Simulation summary

Crystal & Symmetry & Method & Elastic constant (C44) [GPa] & Elastic constant (C55) [GPa] & Elastic constant (C66) [GPa] & Elastic constant (C15) [GPa] & Elastic constant (C25) [GPa] & Elastic constant (C35) [GPa] \\
\hline
Ni3PtSi4 & Pm & r2SCAN meta-GGA & 109 & 132 & 116 & -4.8 & -3.0 & -2.6 \\